DFT results

- Ga2GeS4 [C2/m]: r²SCAN formation energy -0.5 eV/atom
- Cu₄TlS₃ [P4/mmm]: GGA-PBEsol formation energy -0.2 eV/atom